When the reaction HfCp(NMe2)3 → Hf(C5H5)(NMe2)2* + NMe2* (HfCp(NMe2)3 = (cyclopentadienyl)tris(dimethylamido)hafnium) at a full inhibitor layer of butanoic acid (bound by nPrCOOH → C4H7O2* + ½ H2; 6.3 per nm²) on clean Ru(0001) (at a gas pressure of 10 Pa, in a 1.57 nm² simulation cell) is calculated with transition-state theory on optB88-vdW//r2SCAN+rVV10 (remark: not checked against measurements; a surface atom is drawn up, over an unknown barrier; an inhibitor lifts off the surface, over an unknown barrier; from a constrained structure, not a true saddle; includes a rearrangement of the surface; its electronic state is in doubt; the final products' energy is unknown; the inhibitors move aside, over an unknown barrier; with estimated vibrations), the log10 of the net turnover frequency in s⁻¹ at 150 °C, neglecting competing reactions is -67.0, the log10 of the net turnover frequency in s⁻¹ at 250 °C, neglecting competing reactions is -55.6 and the log10 of the net turnover frequency in s⁻¹ at 350 °C, neglecting competing reactions is -47.7.